DFT results

Compound, Space group, Theory, Energy of mixing from K2TlI3 and Rb2TlI3 in the Immm structure [meV/atom]
KRb3Tl2I6, C2, DFT-LDA, 0.820